O2 Se1 in #135 by DFT-r2SCAN -> formation energy -0.70 eV/atom [experiment: formation enthalpy -230 kJ/mol (298 K)]
Fe2 O6 Te1 in #150 by r2SCAN+rVV10 -> formation energy -1.48 eV/atom
C-type Lu2Si2O7 by r2SCAN+rVV10 -> formation energy -3.52 eV/atom
Cl2 Hf1 Se2 in #12 by r2SCAN+rVV10 -> formation energy -1.54 eV/atom
W4Ir4In3Ga in P-43m by DFT-PBEsol -> formation energy 0.08 eV/atom
Mo1 Ni1 O4 in #13 by r2SCAN+U+rVV10 -> formation energy -1.68 eV/atom [experiment: Mo1 Ni1 O4 (C2/m): formation enthalpy -251.3 kcal/mol (298 K)]
BaSrSF2 in P3m1 by DFT-r2SCAN -> formation energy -3.48 eV/atom
Co3 Pt1 in #10 by DFT-r2SCAN -> formation energy -0.04 eV/atom
Cu3OCl in Cmme by r2SCAN+D4 -> formation energy -0.50 eV/atom
Be2 Gd2 Mg1 O10 Si2 in #14 by DFT-r2SCAN -> formation energy -3.33 eV/atom
Cl1 O4 Rb1 in #11 by r2SCAN+rVV10 -> formation energy -0.78 eV/atom [experiment: Cl1 O4 Rb1 (Pnma): formation enthalpy -104.5 kcal/mol, or -0.75526 eV/atom (298 K)]
ZnAl2 in P-3m1 by DFT-r2SCAN -> formation energy 0.02 eV/atom
Co3 La1 in #62 by DFT-r2SCAN -> formation energy 0.11 eV/atom
CuHg2GaS4 in I-4 by DFT-HSE06 -> formation energy -0.48 eV/atom
Ba1 Cl1 O3 Sc1 Sr1 in #113 by DFT-r2SCAN -> formation energy -3.31 eV/atom
Ge2 S3 Sn1 in #11 by r2SCAN+rVV10 -> formation energy -0.35 eV/atom
Ba2 Bi1 O5 Rh1 in #63 by HSEsol -> formation energy -1.85 eV/atom
F2 La1 O4 Sr1 Ta1 in #2 by DFT-r2SCAN -> formation energy -3.72 eV/atom
In1 Li1 Mg2 S4 in #123 by DFT-r2SCAN -> formation energy -1.30 eV/atom
La1 Pt1 in #62 by DFT-r2SCAN -> formation energy -1.28 eV/atom [experiment: La1 Pt1 (Cmcm): formation enthalpy -199 kJ/mol (298 K, high temperature calorimetry)]
Cu2 O11 Ta4 in #14 by DFT-r2SCAN -> formation energy -2.60 eV/atom
RbBi3O5 in P21/c by DFT-r2SCAN -> formation energy -1.38 eV/atom
Ga5 N4 Ti8 in #187 by DFT-PBEsol -> formation energy -1.25 eV/atom
PbHfTi2O8 in C2/c by r2SCAN+rVV10 -> formation energy -2.90 eV/atom
Na6Ga2O4(O2)2He in P1, no spin by DFT-r2SCAN -> formation energy -1.43 eV/atom
B2F4 in P21/c by r2SCAN+rVV10 -> formation energy -2.54 eV/atom
Cs1 Ge3 Pt1 Rh3 in #67 by DFT-r2SCAN -> formation energy -0.47 eV/atom
TiSiSe in P4/nmm by r2SCAN+rVV10 -> formation energy -0.97 eV/atom
Bi7Te5 in P-3m1 by r2SCAN+D4 -> formation energy -0.16 eV/atom
B12 Hg2 Ta3 Ti4 in #164 by DFT (LDA) -> formation energy -0.86 eV/atom
ZrWMo in Imma by DFT-r2SCAN -> formation energy -0.13 eV/atom
ordered ZrGe0.125Si0.875 in #6 by DFT-r2SCAN -> formation energy -0.96 eV/atom